PH3 on an initially clean (110) surface of InAs, non-dissociative adsorption, θ = 0.64 nm⁻² by r2SCAN+rVV10 → length of the shortest adsorbate-to-surface P-In bond 2.76 Å, largest adsorption-induced change in P-H bond length -0.010 Å